* Mn2Ge (P63/mmc), (0001) in-plane biaxial strain of +1%: SevenNet-0 (machine-learned potential) atomic volume 13.0 A^3/atom
* Mn2OSe (P3m1), P = 1 GPa: r2SCAN near-Fermi-level density of states (DOS, window half-width ≈ 0.2 eV) 0.105 states/eV per atom, spin polarization ratio near the Fermi energy 48.36 %, maximum spin magnetic moment on a single atom 4.405 Bohr magnetons
* LaO (Fddd): LDA E_f -2.97 eV per atom
* CsKS (R-3m): PBEsol B0 17 GPa
* ordered Cd0.625Hg0.375S (P3m1), (0001) in-plane biaxial strain of -1%: r2SCAN calculated lowest direct bandgap 0.649 eV
* ZrTiSn (P4/nmm): PET-MAD-S 1.6 (machine-learned potential) (remark: without LO-TO splitting) highest-frequency Γ mode without LO–TO splitting 256 1/cm
* ScGeSb (P4/nmm): PBEsol B0 83 GPa
* TeS2 (C2), (100) in-plane biaxial strain of +1.2%: r2SCAN+D3(BJ) atomic volume 27.2 A^3/atom